First-principles data

- ZrGe3Si2N8 [R-3m]: GLLB-SC (remark: doubtful) hole mass (harmonic mean over directions) 0.680 m_e